Computed values

Task: estimate the DFT-r2SCAN result for AgPd4La2Sb3 (#21).
Answer: lattice constant a 6.483 Å, lattice constant b 6.513 Å and lattice constant c 10.58 Å